Simulation summary

- indium vanadate (InVO<sub>4</sub>) (space group F-43m): vdW-DF2 formation energy -2.1 eV/atom
- AuAlI4 (space group I-4): DD-RSH-CAM calculated band gap 4.4 eV
- intermetallic Mg<sub>2</sub>In (space group Pmmn): PBEsol (remark: without LO-TO splitting) highest zone-center phonon frequency 281 cm-1
- intermetallic ScMnCuPt (space group F-43m): r²SCAN formation energy -0.6 eV/atom
- intermetallic ZrTaNbRu<sub>3</sub> (space group P4mm): r²SCAN density 11.33 g/cm³, mean distance to the nearest neighbour 2.719 Å, lattice constant a 3.123 Å, lattice constant c 10.04 Å, mean distance from the Zr site to its 8 nearest neighbours 2.878 Å
- pyrite platinum pernitride, +1.5% uniaxial strain along [001], other dimensions held: sX-LDA calculated band gap 1.6 eV
- barium iron selenide BaFe<sub>2</sub>Se<sub>4</sub> (space group I4/m): PBEsol (remark: not the ground state) formation energy -0.7 eV/atom
- NiPtTe10 (space group C2/m): HSE06 density of states within about 0.4 eV of the Fermi level 0.290 states/eV per atom, highest zone-centre vibration of the computed cell 229.7 cm⁻¹
- intermetallic La<sub>2</sub>RuCuZn<sub>4</sub> (space group Amm2): PBEsol phonon-limited resistivity at 300 K 65 μΩ cm
- potassium sodium titanium telluride K<sub>2</sub>Na<sub>2</sub>TiTe<sub>4</sub> (space group C222): PBEsol calculated band gap 1.1 eV
- Al<sub>2</sub>Mg<sub>2</sub>S<sub>3</sub>Te<sub>2</sub> (space group P-3m1): HSE06+D3 calculated band gap 3.0 eV
- rutile VO2 (space group P42/mnm), +2% uniaxial strain along [110]: HSE12s net magnetic moment 0.3 μB/atom
- AlB<sub>6</sub>N<sub>4</sub>P<sub>3</sub> (space group R3m): PBEsol (remark: without LO-TO splitting) highest zone-center phonon frequency 1120 cm-1
- Ag<sub>2</sub>GeTe<sub>4</sub>Zn (space group I-42m): rev-vdW-DF2 density of states within about 0.2 eV of the Fermi level 0.216 states/eV per atom
- ordered CdS<sub>0.75</sub>Se<sub>0.25</sub> (space group P-4m2): AM05 calculated band gap 0.9 eV
- intermetallic MnFeInGa (space group Pmmm), -3% biaxial strain in the (010) plane: r²SCAN lattice constant a 3.786 Å, lattice constant b 3.842 Å, lattice constant c 4.103 Å, density 8.216 g/cm³, mean distance to the nearest neighbour 2.697 Å, shortest distance from In to its first shell of neighbours 2.697 Å
- strontium platinum silicide SrPtSi<sub>2</sub> (space group R-3m): PET-OMat-S (machine-learned potential) bulk modulus 78 GPa
- ordered Rb<sub>0.5</sub>K<sub>0.5</sub>CdCl<sub>2</sub>Br (space group I4/mmm): AM05 bulk modulus 30 GPa
- Ga<sub>3</sub>PSb<sub>2</sub> (space group I-4m2), at 1 GPa: HSE06 calculated band gap 0.9 eV
- intermetallic LaYAg<sub>2</sub> (space group Amm2): r²SCAN density 6.892 g/cm³, mean distance to the nearest neighbour 3.055 Å, lattice constant a 4.881 Å, lattice constant b 3.905 Å, lattice constant c 11.21 Å, mean distance from the Ag site to its 9 nearest neighbours 3.137 Å
- zinc hafnium oxide ZnHfO<sub>3</sub> (space group R3c), +1.5% uniaxial strain along [1-100]: PBEsol volume 12 Å³/atom
- Cu<sub>2</sub>S<sub>3</sub>Si (space group Cmc2<sub>1</sub>), -3% biaxial strain in the (001) plane: PBEsol energy relative to the unstrained cell 18.06 meV/atom, mean in-plane stress, positive in tension -5.762 GPa
- Si3As4 (space group Fd-3m): PBEsol+D3(BJ) volume 19 Å³/atom
- AsB<sub>4</sub>PSb<sub>2</sub> (space group Amm2): PBEsol longitudinal speed of sound in a polycrystal 7.034 km/s, transverse speed of sound in a polycrystal 4.445 km/s, elastic Debye temperature 590.1 K